Simulation summary

formula, space group, theory, remark, volume [Å³ per atom]
NiAl4, R-3m, EAM (force field), doubtful: it relaxed to a cell whose proportions differ from the given one's by over 8%, 16